1. a free-standing (101) film of 6 cation layers cut from tetragonal (P42/nmc) ZrO2, indexed on a 3.6 × 3.6 × 5.2 Å cell, with 2 H2O taken up on each face, doped with 1 Ge for Zr per 45 Å² cell, dopants in the outermost cation layer: r2SCAN+rVV10 (remark: not checked against measurements) average effective coordination number (ECN) of germanium atoms 5.5, average Ge–ligand distance in the first coordination shell 1.897 Å, avg. Ge partial charge (Bader) 2.50 e, change in bond vectors far from the dopant atoms (mean) 0.01 Å